First-principles data

We ran DD-RSH-CAM on substitutional N on the S site (N_S) in Zn4SeS3 (space group No. 215) (chemically ordered alloy) (remark: not converged with the cell's size; a charge may not be stable; this method missed its lab check) and found that its transition level above valence band (+1/0) is 0.26 eV and its transition level below conduction band (+1/0) is 3.45 eV. When the reaction Hf-O + H2S → Hf-SH + H-O of one molecule with one Hf-O bond in amorphous HfO2 (lowest found in a search over such bonds) is calculated with rev-vdW-DF2 on r2SCAN+rVV10 geometries (remark: barely checked against measurements; a learned potential made the glass; probably about 0.2 eV too low, to judge by coupled cluster on molecules; the search is unsure in glasses with a metal; the molecule may have easier ways to react; the attacked bond doesn't fully break; a higher saddle may lie on the way), the transition-state energy (relative to the free gas and the empty glass) is 1.37 eV. We ran HSE06-D3(BJ)//r2SCAN+rVV10 on the reaction YH* + F* + SiH4(g) → YH2* + SiH3F(g) at a top Y atom (originally bonded to 3 O and 3 F) on F-covered bixbyite Y2O3(111) with 3.1 F atoms per nm² (1.94 nm² surface cell) (remark: not checked against measurements) and found that its reaction energy of the ligand's uptake is 1.24 eV. When a substitutional Sb at the Si dangling-bond position (2 Si + 1 O back bonds) near Al2O3/Si(001) (distance from interface 2 0.6 Å, within Si, underside (001) face adjoining Al2O3) is calculated with DFT-HSE06 (remark: one site in one model; this method missed its lab check), the isotropic Sb-121 hyperfine coupling of the atom with the most spin (charge state -1) is -75.6 MHz. When the La–H complex (La_Hf–H_i) in hafnon (HfSiO4) (charge state 0, C1 symmetry) is calculated with PBEsol at r2SCAN's lattice, the bond length H-O (at the defect, 96-site cell, one k-point) is 1.028 Å and the distance H···O (to the nearest acceptor that the defect's H faces, 96-site cell, one k-point) is 1.69 Å. We ran TASK on r2SCAN+rVV10 geometries on a shorted capacitor of wurtzite Al0.67Sc0.33N (0001) between Mo(110) electrodes (8 cation planes thick, ordered alloy with zigzag chains of the rarer cation, bcc Mo strained to fit the film, abrupt single-domain model, with 1/3 H added for each outermost cation at its top interface, polarized away from the top interface) (remark: the same calculation in HSE06 missed its lab check) and found that its electron barrier (interface that the polarization points away from) is 1.44 eV, its electron barrier (interface that the polarization points toward) is 1.77 eV, its hole barrier (interface that the polarization points away from) is 2.51 eV and its hole barrier (interface that the polarization points toward) is 2.18 eV. When Ag in an interstitial position (Ag_i) in ZnMgSe2 (space group No. 115) (chemically ordered alloy) is calculated with DFT-HSE06, the distance from the Ag atom to its nearest neighbour, Se (charge +1) is 2.63 Å. When an O atom (bonded to 3 In and 1 Zn at 2.01 to 2.27 Å) in amorphous In-Ga-Zn-O (In:Ga:Zn = 5:1:3) (quenched sample no. 6, free of defects) is calculated with LAK on r2SCAN geometries (remark: such values missed their lab check; a learned potential made the glass), the quadrupole coupling C_Q of ¹⁷O is -2.64 MHz. We ran HSE06-D3//r2SCAN+rVV10 on BCl3 on (2×2)-reconstructed GaAs(100) terminated in As–S bonded pairs (molecular adsorption, coverage 0.78 nm⁻²) (remark: not checked against measurements) and found that its adsorption energy (negative if bound) is -0.84 eV. When a Cl atom (bonded to Mo; one of 2 alike) of intact adsorbed MoO2Cl2 on bare zinc-blende ZnS(110) (adsorbed at a surface density of 0.82 × 10¹⁴ per cm²) is calculated with r2SCAN ΔSCF on r2SCAN+rVV10 geometries (remark: not checked against measurements; less sure, as electrons probably drifted into a level that the hole pulls down), the core-level Cl 2p3/2 binding-energy shift (relative to Cl bonded to Mo in gaseous MoO2Cl2) is -2.23 eV and the final-state (screening) part of the Cl 2p3/2 shift (relative to Cl bonded to Mo in gaseous MoO2Cl2) is -1.73 eV. When Nb in the symmetric tilt Σ3(112)/[1-10] GB of fcc Cu (1 solute atom per 0.63 nm²) is calculated with DFT-PBEsol (remark: only its sign in r2SCAN was checked against measurements), the Rice-Wang change in the work of separation per solute atom (negative if embrittling) (solute at its most stable site on either fracture surface) is 0.20 eV. We ran HSE06 on r2SCAN+rVV10 geometries on Ba5Hf4O13 (space group I4/mmm) and found that its theoretical band gap is 5.19 eV. When the As_Ga substitutional defect near the Al2O3/In0.5Ga0.5As(001) interface (cation-terminated In0.5Ga0.5As face) (0.6 Å deep in In0.5Ga0.5As, from interface 1 at its cation-terminated top (001) face bordering Al2O3) is calculated with HISS (remark: one site in one model; a metastable level in HSE06; the same calculation in HSE06 missed its lab check), the transition level above valence band of In0.5Ga0.5As (+2/+1) is 0.72 eV and the transition level above valence band of In0.5Ga0.5As (+1/0) is 0.45 eV. We ran DD-r2SCAN on substitutional C on the Al site (C_Al) in alpha-Al2O3 (μ_tot(q = +2) = 1 μB, μ_tot(q = +1) = 0 μB) (remark: such values missed their lab check) and found that its relaxation energy (charge +2, from the geometry of charge +1) is 1.56 eV, its Huang Rhys factor (charge +2, from the geometry of charge +1) is 23, its effective phonon energy (charge +2, along the +2/+1 configuration coordinate) is 60 meV, its relaxation energy (charge +1, from the geometry of charge +2) is 1.69 eV, its Huang Rhys factor (charge +1, from the geometry of charge +2) is 24 and its effective phonon energy (charge +1, along the +2/+1 configuration coordinate) is 65 meV. When solid Ti2(C11H17)2F6 (C11H17 has SMILES CCc1c(C)c(C)[c-](C)c1C) (crystal of discrete molecules packed in P21/c, 8 f.u. in the primitive cell) is calculated with rev-vdW-DF2, the shortest intermolecular Ti-C contact is 4.32 Å. We ran ωB97M-V/SMD//B3LYP-D4 on Hf–N bond cleavage in HfF3-NH2 (a cluster model of an oxidized hafnium nitride surface) by HF2⁻ in aqueous solution (pathway with the entering group first bound to the metal, at 1 M etchant with 3 more explicit waters) (remark: this method missed its lab check; the metal has fewer neighbors than in many solids, so may react far more easily than its film; the metal may hold too few waters; ωB97M-V's barriers on metals are below measured ones) and found that its gas-phase electronic part of the Gibbs energy barrier at 25 °C is 77.6 kJ/mol, its continuum solvation part of the Gibbs energy barrier at 25 °C is -34.5 kJ/mol, its zero-point part of the Gibbs energy barrier at 25 °C is -1.4 kJ/mol, its thermal enthalpy part of the Gibbs energy barrier at 25 °C is -2.5 kJ/mol and its entropic (-TΔS) part of the Gibbs energy barrier at 25 °C is 5.9 kJ/mol. We ran DD-RSH-CAM on substitutional Pt on the Ta site (Pt_Ta) in ferroelectric TaLiO3 (space group No. 161) and found that its distance from the Pt atom to its nearest neighbour, O (charge 0) is 1.93 Å, its displacement of the Pt atom from the lattice site (charge 0) is 0.13 Å, its distance from the Pt atom to its nearest neighbour, O (charge -1) is 1.98 Å, its displacement of the Pt atom from the lattice site (charge -1) is 0.11 Å, its distance from the Pt atom to its nearest neighbour, O (charge -2) is 2.00 Å and its displacement of the Pt atom from the lattice site (charge -2) is 0.10 Å. We ran ωB97X-D3(BJ) on gaseous NbCl4(NHtBu)⁺ (doublet, cation of: (tert-butylamido)tetrachloroniobium) (remark: the ion is at best metastable) and found that its Hirshfeld charge on the Nb atom is 0.80 e, its least positive Hirshfeld charge on one Cl atom is -0.09 e, its most positive Hirshfeld charge on one Cl atom is -0.02 e, its Hirshfeld charge on the tert-butylamido ligand is 0.41 e, its Hirshfeld spin population on the Nb atom is -0.02 and its lowest Hirshfeld spin population on one Cl atom is -0.01. We ran ωB97M-V/SMD//B3LYP-D4 on the aqueous cleavage of the Si-Br bond of Si(SiH3)3-Br (a cluster model of silicon after a halogen's etch) by OH⁻ (6 further explicit waters, etchant at 1 mol/L, direct path with no adduct) (remark: this method missed its lab check; no saddle was found, so a constrained structure stands in for it) and found that its Gibbs energy of the transition state relative to the separated reactants (Si-O forms, Si-Br breaks and 2 H transfers, 25 °C) is 29.8 kJ/mol. When Cs adatom on free-standing 1H-MoSe2 monolayer with a Mo monovacancy (adatom at its binding site) is calculated with r2SCAN+rVV10 (remark: this method missed its lab check), the distance from the sheet's mid-plane is 4.51 Å. When the etch step (*N)SiF3 + HCl(g) → *NH + SiClF3(g) (HCl breaking the last Si-N back bond; once the site has reacted with 2 HF) on F/NH-terminated β-Si3N4(0001) (6.0 F/nm², 6.0 NH/nm²) (1.50 nm² surface cell) is calculated with r2SCAN+rVV10 (remark: this method missed its lab check on barriers), the activation barrier (from the adsorbed state) is 1.29 eV, the transition-state energy (relative to the separated reactants) is 1.00 eV and the reverse barrier (from the adsorbed products) is 1.55 eV. When ZnTe (space group F-43m) doped with 5.6×10²⁰ cm⁻³ As occupying 3.12% of the Te sublattice (periodic impurity array (q = 0), undoped r2SCAN+rVV10 latt. params., w/o SOC) is calculated with DFT-r2SCAN (remark: not checked against measurements), the dopant scattering potential for holes (rms matrix element times cell volume, between states 0.52 Å⁻¹ apart and 0.21 eV from the band edge) is 51 eV Å³. We ran DFT-r2SCAN on a free-standing 3.11 nm thick (0001) film of Pt2Al3 (space group P-3m1) (30 atomic layers, both faces Al-terminated and cut 0.97 Å above the next Pt layer, 300 K, current along [11-20], by projection on atomic spheres) and found that its share of the ballistic conductance (layer 7 from the top, Pt) is 6.8 %, its share of the ballistic conductance (layer 8 from the top, Al) is 1.2 %, its share of the ballistic conductance (layer 9 from the top, Pt) is 6.9 %, its share of the ballistic conductance (layer 10 from the top, Al) is 1.1 %, its share of the ballistic conductance (layer 11 from the top, Al) is 1.0 % and its share of the ballistic conductance (layer 12 from the top, Pt) is 6.8 %. When Rh(hfac)(CO)2(ads) → Rh(CF3C(O)CC(CF3)O)(CO)2(ads) + H(ads) on Rh(211) bearing 5.6 CO per square nanometre (1.78 nm² cell, hfac: hexafluoroacetylacetonate) is calculated with harmonic transition-state theory on RPBE//rev-vdW-DF2 (remark: may be too fast, as any rise to the separated fragments isn't counted), the log10 of the reaction probability per collision from the gas (300 °C, if the layer doesn't block it) is -26.3.